First-principles data

DFT-HSE06 predicts that substitutional N on the O site in amorphous In-Ga-O (In:Ga = 1:2) (remark: a learned potential made the glass; not checked against measurements, and a related check on crystals missed; a single hole may be bound too weakly) has a standard deviation over sites of the effective correlation energy U of 0.99 eV.
DFT-r2SCAN predicts that N on O's site in amorphous In-Ga-Zn oxide (In:Ga:Zn = 1:3:2) (remark: a learned potential made the glass; not checked against measurements, and a related check on crystals missed; a single hole may be bound too weakly) has a standard deviation over sites of the effective correlation energy U of 0.57 eV.
HSE06 (relaxed in HSE06) predicts that O interstitial in amorphous InGaZnO4 (cooling rate 3 K/ps) (remark: a learned potential made the glass; not checked against measurements, and a related check on crystals missed) has a standard deviation over sites of the effective correlation energy U of 0.38 eV.